Simulation summary

Crystal; Space group; System; Theory; Result
KTaMoO6; P3, no. 143; -; r2SCAN; energy separation between the two highest valence bands 0.01 eV
quaternary Heusler TiFeCoAl; -; -; r2SCAN; "n(Al 3p) per atom summed over filled states 2.6; occupied Al 3p band centre relative to the VBM -3.27 eV"
Ba2CrHfO6; I4/mmm, no. 139; -; r2SCAN+U; "n(Ba 5p) per atom summed over filled states 5.9; occupied Ba 5p band centre relative to the VBM -10.48 eV; n(Cr 3d) per atom summed over filled states 3.9; occupied Cr 3d band centre relative to the VBM -2.96 eV; n(Hf 5d) per atom summed over filled states 1.9; occupied Hf 5d band centre relative to the VBM -3.23 eV"
Sr3LaMg8; R3m, no. 160; -; r2SCAN; formation energy -0.11 eV/atom
CaFe4Si6; I-42m, no. 121; -; r2SCAN; "highest spin moment in any atom-centred sphere 0.96 μ_B; stabilization energy of the best altermagnetic state over the best competing magnetic state -31 meV per magnetic atom"
Sc8CO3N4; R-3m, no. 166; -; r2SCAN; "wavelength of the dip in R(λ) 700 nm; R_min at the reflectivity dip 5 %"
Pt2P; Cmc2_1, no. 36; -; r2SCAN; "rigidity modulus 53.1 GPa; Young's modulus 144 GPa; Poisson's ratio (μ) 0.36; mass density 15.2 g/cm^3; bulk modulus B 170 GPa; elastic anisotropy index Aᵁ 0.66"
Zn5Ga2Al12; Immm; -; r2SCAN; "EFG V_zz (Ga) -2.64 ×10²¹ V/m²; (V_xx − V_yy)/V_zz at the Ga site 0.28; magnitude of C_Q(Ga) 10.9 MHz; Ga NQR frequency ν_NQR (highest line) 5.54 MHz"
Ag5Au4Sn; P-1, no. 2; Sn-119 Mossbauer data; r2SCAN; "chemical isomer shift of tin relative to SnO2 or CaSnO3 2.10 mm/s; QS(Sn) -0.26 mm/s; EFG V_zz (Sn) 2.93 ×10²¹ V/m²; (V_xx − V_yy)/V_zz at the Sn site 0.70"
La3Fe2; C2/m; -; r2SCAN; "relative change in magnetic moment per unit volumetric strain, (dM/M)/(dV/V) 0.69; bulk modulus B 29.8 GPa"
Na3Li3HgBr8; R-3m, no. 166; -; r2SCAN+rVV10 shifted to the HSE06 gap; "RI (long-wavelength limit) 1.86; ε_∞ 3.45; n at 589 nm 1.91; birefringence in the long-wavelength limit 0.020; refractive-index anisotropy at 589 nm 0.026; ν_d 22"
CoPd8Zn2; C2/m, no. 12; -; r2SCAN; "3d-projected local density of states at the Fermi level per eV per cobalt atom 0.92; 4d-projected local density of states at the Fermi level per eV per palladium atom 0.59; 3d-projected local density of states at the Fermi level per eV per zinc atom 0.007"